Computed values

Q: What does r2SCAN give for Pt2SrBa3I2 (Pm)?
A: The density of states within about 0.4 eV of the Fermi level is 0.457 states/eV per atom, the shear modulus (Hill average) is 11.74 GPa, the Young's modulus (Hill average) is 30.83 GPa, the highest zone-centre vibration of the computed cell is 124.7 cm⁻¹, the Poisson's ratio (Hill average) is 0.313 and the longitudinal speed of sound in a polycrystal is 2.568 km/s.

Task: estimate the rVV10 result for InSiS3 (P-31m) (under biaxial strain of +0.5% in the (0001) plane) (remark: without LO-TO splitting).
Answer: highest zone-center phonon 551 cm⁻¹

Q: What does HISS give for InAlW2O8 (Cm)?
A: The volume is 10.7 Å³ per atom.

Task: estimate the LDA+SOC result for L10 CuAu (+2% axial strain along [100] at fixed cross-section).
Answer: density of states within about 0.2 eV of the Fermi level 0.298 states/eV per atom and mean Fermi velocity 9.287 10⁵ m/s